Calculated properties

compound; symmetry; method; states at the Fermi level [per eV per atom]
Zr2Rh5Pt; Pbam; r2SCAN; 0.64
ZrTiCuIn; P4mm; r2SCAN; 0.47
ScNi6Cu6; Immm; r2SCAN; 0.60
Sr2Pt4ZnGa3; P-4m2; r2SCAN; 0.48
AuSnTe4; P2/m; r²SCAN+rVV10; 0.38
Y5Rh2Au2; Cmce; r2SCAN; 0.72
TaRuP; Pnma; r2SCAN; 0.20
Hf3AuC2; P6_3/mmc; r2SCAN; 0.60